Calculated properties

crystal	symmetry	theory	result
NdZnB5O10	P21/c, monoclinic	r²SCAN	conduction-band effective mass at 17° from the c axis 0.68 mₑ; effective electron mass in the b direction 0.79 mₑ; effective electron mass at 17° to the a* axis 0.95 mₑ
ordered CdTe0.5S0.5	P-4m2, tetragonal	r²SCAN+rVV10	valence-band hole effective mass within the ab plane 0.47 mₑ; c-axis hole mass m_h,c 0.92 mₑ
RbKAgSb	P21/m, monoclinic	r²SCAN+rVV10 shifted to the HSE06 gap	long-wavelength index of refraction 2.61; electronic part of the relative permittivity (ε_el) 6.83; index of refraction n for 589 nm light 3.34; long-wavelength birefringence 0.452; Δn at 589 nm 0.836; direct-transition absorption onset at α = 1 × 10⁴ cm⁻¹ 2.18 eV
Cs2Pb2Si2O7	P-3m1, trigonal	r²SCAN	E_f -2.32 eV per atom